Computed values

Calculations on TiNaO₂ in R-3m with DFT (LDA) yield a net moment of 0.00 μB/atom.
Calculations on Mn₂MgS₄ in Fd-3m with DFT (PBEsol) yield a net moment of 0.57 μB/atom.
With DFT (PBEsol), we obtain for Al₂InCo₆Fe₃ in Immm a net moment of 1.25 μB/atom.
With DFT (PBE), we obtain for CoIr in R-3m (ε_biax = -0.75% in the (0001) plane) (remark: not the ground state) a net moment of 0.85 μB/atom.